Calculated properties

* Ba2Br5SbSr2 (No. 71): vdW-DF-cx calculated E_g 1.68 eV
* Ge3N4 (P31c), +3.6% biaxial strain in the (11-20) plane, other dimensions held: HSEsol calculated E_g 3.02 eV